the aqueous cleavage of the Si-N bond of Si(OH)3-NHSiH3 (a cluster model of silicon nitride) by NH2OH (by its O) (3 added explicit waters, c(etchant) = 1 mol/L, along the associative path) was studied in LC-ωPBE-D3(BJ)/SMD//B3LYP-D4 (remark: this method missed its lab check), where its Gibbs energy of the product complex relative to the separated reactants (25 °C) equals 3.8 kJ/mol.
Within r²SCAN-D4/SMD//B3LYP-D4, the aqueous cleavage of the Ge-Ge bond of Ge(OGeH3)3-GeH3 (a cluster model of germanium under its native oxide) by OH⁻ (3 added explicit waters, c(etchant) = 1 mol/L, along the associative path) (remark: this method missed its lab check) is found to have a Gibbs energy of the product complex relative to the separated reactants (25 °C) of -1.5 kJ/mol.
Within DLPNO-CCSD(T)/CBS//B3LYP-D4 plus ωB97M-V/SMD solvation, the aqueous cleavage of the Si-Si bond of SiH(NH2)2-SiH3 (a cluster model of silicon-rich nitride) by OH⁻ (3 added explicit waters, c(etchant) = 1 mol/L, along the associative path) (remark: this method missed its lab check) is found to have a Gibbs energy of the product complex relative to the separated reactants (25 °C) of -100.3 kJ/mol.
the aqueous cleavage of the Si-O bond of Si(CH2SiH3)(OH)2-OSiH3 (a cluster model of a low-k film or a silane's monolayer) by HF2⁻ (3 further explicit waters, etchant at 1 mol/L, associative path) was studied in PBE0-D3(BJ)/SMD//B3LYP-D4 (remark: this method missed its lab check), where its Gibbs energy of the product complex relative to the separated reactants (25 °C) equals 11.3 kJ/mol.
the Si-N hydrolysis step in acidic wet etching of SiCN (modeled by the Si(CH3)2(NH2)-NHSiH3 cluster) with aqueous H3O⁺ (3 added explicit waters, c(etchant) = 1 mol/L, along the associative path) was studied in LC-ωPBE-D3(BJ)/SMD//B3LYP-D4 (remark: this method missed its lab check), where its Gibbs energy of the product complex relative to the separated reactants (25 °C) equals -54.8 kJ/mol.
the aqueous cleavage of the In-O bond of In(OH)2(H2O)-OIn(OH)2(H2O) (a cluster model of In2O3) by H2SO4 (3 further explicit waters, etchant at 1 mol/L, its parts already together, a path on which the metal first binds the new group) was studied in ωB97M-V/SMD//B3LYP-D4 (remark: this method missed its lab check; includes the metal's uptake of water; the metal may hold too few waters; forms with a further bridge, which can be much lower, were left out), where its Gibbs energy of the product complex relative to the separated reactants (25 °C) equals -110.9 kJ/mol.
the aqueous cleavage of the Si-O bond of SiF3-OSiH3 (a cluster model of SiO2) by HF with H3O⁺ (3 further explicit waters, etchant at 1 mol/L, its parts already together, associative path) was studied in DLPNO-CCSD(T)/CBS//B3LYP-D4 plus ωB97M-V/SMD solvation (remark: this method missed its lab check), where its Gibbs energy of the product complex relative to the separated reactants (25 °C) equals 37.5 kJ/mol.
Within ωB97M-V/SMD//B3LYP-D4, Si(GeH3)2F–GeH3 + H2O (aqueous Si–Ge cleavage, SiGe cluster model) (associative reaction in pure water with 3 more waters included explicitly) (remark: this method missed its lab check) is found to have a Gibbs energy of the product complex relative to the separated reactants (25 °C) of -62.1 kJ/mol.
acid attack by aqueous H3O⁺ on the silicon nitride model cluster Si(NH2)2F-NHSiH3 with hydrolysis of its Si–N bond (4 added explicit waters, c(etchant) = 1 mol/L, along the associative path) was studied in r²SCAN-D4/SMD//B3LYP-D4 (remark: this method missed its lab check), where its Gibbs energy of the product complex relative to the separated reactants (25 °C) equals -110.2 kJ/mol.
Within r²SCAN-D4/SMD//B3LYP-D4, aqueous-phase scission of the silicon–oxygen bond in SiF3-OSiH3 (a molecular model for SiO2) by the HF2⁻ ion (3 added explicit waters, c(etchant) = 1 mol/L, along the associative path) (remark: this method missed its lab check) is found to have a Gibbs energy of the product complex relative to the separated reactants (25 °C) of -47.7 kJ/mol.
Within PBE0-D3(BJ)/SMD//B3LYP-D4, H2PO4⁻-assisted hydrolysis of the Si–O bond in SiF3-OSiH3 (SiO2 cluster model) in aqueous solution (3 added explicit waters, c(etchant) = 1 mol/L, along the associative path) (remark: this method missed its lab check) is found to have a Gibbs energy of the product complex relative to the separated reactants (25 °C) of -0.1 kJ/mol.
F⁻-induced Si–Ge bond scission in the SiGe model cluster Si(GeH3)2F-GeH3 in water (3 added explicit waters, c(etchant) = 1 mol/L, along the associative path) was studied in LC-ωPBE-D3(BJ)/SMD//B3LYP-D4 (remark: this method missed its lab check), where its Gibbs energy of the product complex relative to the separated reactants (25 °C) equals -56.9 kJ/mol.
the reaction Si(OH)3-OSi(OH)3 + HF + CH3COOH (aq, Si-O cleavage, SiO2 cluster model) (3 additional explicit water molecules, 1 M preassociated etchant, associative pathway) was studied in ωB97M-V/C-PCM//B3LYP-D4 (remark: this method missed its lab check), where its Gibbs energy of the product complex relative to the separated reactants (25 °C) equals 6.6 kJ/mol.
the aqueous cleavage of the Si-Si bond of Si(SiH3)2(OH)-SiH3 (a cluster model of silicon) by OH⁻ (3 further explicit waters, etchant at 1 mol/L, associative path) was studied in ωB97M-V/SMD//B3LYP-D4 (remark: this method missed its lab check), where its Gibbs energy of the product complex relative to the separated reactants (25 °C) equals -96.6 kJ/mol.
Si–N bond cleavage by aqueous NH2O⁻ in the silicon nitride cluster model Si(NHSiH3)2(OH)-NHSiH3 (3 added explicit waters, c(etchant) = 1 mol/L, along the associative path) was studied in ωB97M-V/SMD//B3LYP-D4 (remark: this method missed its lab check), where its Gibbs energy of the product complex relative to the separated reactants (25 °C) equals -26.4 kJ/mol.
Within r²SCAN-D4/SMD//B3LYP-D4, the aqueous cleavage of the Si-O bond of Si(OH)3-OTi(OH)3 (a cluster model of a silicate of Ti) by HF (3 further explicit waters, etchant at 1 mol/L, associative path) (remark: this method missed its lab check; includes the metal's uptake of water; the metal may hold too few waters; forms with a further bridge, which can be much lower, were left out) is found to have a Gibbs energy of the product complex relative to the separated reactants (25 °C) of -1.6 kJ/mol.
OH⁻-induced Si–Si cleavage of Si(OH)3-SiH3 in water (cluster model for Si) (6 added explicit waters, c(etchant) = 1 mol/L, along the associative path) was studied in ωB97M-V/SMD//B3LYP-D4 (remark: this method missed its lab check), where its Gibbs energy of the product complex relative to the separated reactants (25 °C) equals -129.6 kJ/mol.
Within LC-ωPBE-D3(BJ)/SMD//B3LYP-D4, Y–O bond cleavage in YCl2(H2O)-OY(OH)2(H2O) (a cluster model of Y2O3) by H3PO4 in aqueous solution (3 additional explicit waters, etchant concentration 1 mol/L, via initial coordination of the entering group to the metal) (remark: this method missed its lab check; includes the metal's uptake of water; the metal may hold too few waters; forms with a further bridge, which can be much lower, were left out) is found to have a Gibbs energy of the product complex relative to the separated reactants (25 °C) of -143.5 kJ/mol.
Within ωB97M-V/C-PCM//B3LYP-D4, the aqueous cleavage of the Si-O bond of Si(OH)-O at a corner of the prism Si6O9, on the edge between its two triangles, whose other corners bear H (a cluster model of SiO2) by water (helped by H3PO4) (3 added explicit waters, c(etchant) = 1 mol/L, along the associative path) (remark: this method missed its lab check) is found to have a Gibbs energy of the product complex relative to the separated reactants (25 °C) of 49.5 kJ/mol.
the water-induced splitting of the Si–N linkage of Si(NH2)(OH)2-NHSiH3 (a molecular model of silicon nitride) in aqueous media (associative reaction in pure water with 3 more waters included explicitly) was studied in LC-ωPBE-D3(BJ)/SMD//B3LYP-D4 (remark: this method missed its lab check), where its Gibbs energy of the product complex relative to the separated reactants (25 °C) equals -33.3 kJ/mol.
F⁻-induced Si–N bond scission in Si(NH2)3-NH2 (a cluster representing silicon nitride) in water (3 added explicit waters, c(etchant) = 1 mol/L, along the associative path) was studied in LC-ωPBE-D3(BJ)/SMD//B3LYP-D4 (remark: this method missed its lab check), where its Gibbs energy of the product complex relative to the separated reactants (25 °C) equals 6.8 kJ/mol.
Within r²SCAN-D4/SMD//B3LYP-D4, the aqueous cleavage of the Si-F bond of Si(OSiH3)(OH)2-F (a cluster model of fluorinated SiO2) by water (associative reaction in pure water with 3 more waters included explicitly) (remark: this method missed its lab check) is found to have a Gibbs energy of the product complex relative to the separated reactants (25 °C) of 19.2 kJ/mol.
Within r²SCAN-D4/SMD//B3LYP-D4, the aqueous cleavage of the Si-O bond of Si(OH)3-OCH3 (a cluster model of deposited SiO2) by water (associative reaction in pure water with 3 more waters included explicitly) (remark: this method missed its lab check) is found to have a Gibbs energy of the product complex relative to the separated reactants (25 °C) of 3.0 kJ/mol.
the aqueous cleavage of the In-O bond of In(OH)2(H2O)-OIn(OH)2(H2O) (a cluster model of In2O3) by H2O2 (keeping its O-O bond) (3 further explicit waters, etchant at 1 mol/L, a path on which the metal first binds the new group) was studied in ωB97M-V/SMD//B3LYP-D4 (remark: this method missed its lab check; includes the metal's uptake of water; the metal may hold too few waters; forms with a further bridge, which can be much lower, were left out), where its Gibbs energy of the product complex relative to the separated reactants (25 °C) equals -4.9 kJ/mol.
the aluminum silicate model compound Si(OH)3-OAl(OH)2(H2O) undergoing Si–O cleavage by HF2⁻ in aqueous medium (3 added explicit waters, c(etchant) = 1 mol/L, along the associative path) was studied in LC-ωPBE-D3(BJ)/SMD//B3LYP-D4 (remark: this method missed its lab check; includes the metal's uptake of water; the metal may hold too few waters; forms with a further bridge, which can be much lower, were left out), where its Gibbs energy of the product complex relative to the separated reactants (25 °C) equals -7.7 kJ/mol.
OH⁻-induced cleavage in water of the Si–Ge bond in a Si(OSiH3)3-GeH3 cluster representing SiGe below its native oxide layer (3 added explicit waters, c(etchant) = 1 mol/L, along the associative path) was studied in ωB97M-V/C-PCM//B3LYP-D4 (remark: this method missed its lab check), where its Gibbs energy of the product complex relative to the separated reactants (25 °C) equals -113.0 kJ/mol.
the wet-etch step in which aqueous OH⁻ cleaves SiH3-H at the Si-H bond (3 added explicit waters, c(etchant) = 1 mol/L, along the associative path) was studied in DLPNO-CCSD(T)/CBS//B3LYP-D4 plus ωB97M-V/SMD solvation (remark: this method missed its lab check), where its Gibbs energy of the product complex relative to the separated reactants (25 °C) equals -72.2 kJ/mol.
the aqueous-phase oxidation of InCl2(H2O)-PH2 (a model cluster for InP) with H2O2 at the In-P bond (3 extra explicit H2O, [etchant] = 1 M, multistep oxidation pathway) was studied in LC-ωPBE-D3(BJ)/SMD//B3LYP-D4 (remark: this method missed its lab check; includes the metal's uptake of water; the metal may hold too few waters), where its Gibbs energy of the product complex relative to the separated reactants (25 °C) equals -337.4 kJ/mol.
the breaking of the Ge-O bond of GeH3-OH with H3PO4 as the aqueous etchant (3 added explicit waters, c(etchant) = 1 mol/L, along the associative path) was studied in ωB97M-V/SMD//B3LYP-D4 (remark: this method missed its lab check; a structure keeps a stray imaginary mode), where its Gibbs energy of the product complex relative to the separated reactants (25 °C) equals -2.7 kJ/mol.
the Ge-O hydrolysis step in acidic wet etching of GeO2 (modeled by the GeCl3-OGeH3 cluster) with aqueous H3O⁺ (3 added explicit waters, c(etchant) = 1 mol/L, along the associative path) was studied in PBE0-D3(BJ)/SMD//B3LYP-D4 (remark: this method missed its lab check), where its Gibbs energy of the product complex relative to the separated reactants (25 °C) equals 37.5 kJ/mol.
Within ωB97M-V/C-PCM//B3LYP-D4, Cl⁻-induced W–O bond scission in the WO3 model cluster WO2(OH)-OWO2OH in water (3 additional explicit waters, etchant concentration 1 mol/L, via initial coordination of the entering group to the metal) (remark: this method missed its lab check; includes the metal's uptake of water; the metal may hold too few waters; forms with a further bridge, which can be much lower, were left out) is found to have a Gibbs energy of the product complex relative to the separated reactants (25 °C) of -10.3 kJ/mol.
Within ωB97M-V/C-PCM//B3LYP-D4, the aqueous-phase reaction of OH⁻ with Ge(GeH3)(OH)2-GeH3 (Ge cluster model) that breaks the Ge-Ge bond (3 added explicit waters, c(etchant) = 1 mol/L, along the associative path) (remark: this method missed its lab check) is found to have a Gibbs energy of the product complex relative to the separated reactants (25 °C) of -2.4 kJ/mol.